{"compound": "HfO2", "space_group": "Pca21", "system": "C on O's site, charge -1, spin 1/2, on the O site with 4 Hf at a mean 2.18 Å, about C1 symmetry, nucleus: Hf with 6 O at 2.09 to 2.31 Å and 1 C at 2.21 Å, 2.21 Å from the atom with the most spin", "method": "DD-PBE0 on HSE06 geometries", "remark": "the electron may be partly the host's own; the isotropic part lacks core polarization", "isotropic ¹⁷⁷Hf hyperfine coupling a [MHz]": 81.1, "axial ¹⁷⁷Hf hyperfine coupling b (A∥ = a + 2b) [MHz]": 11.5}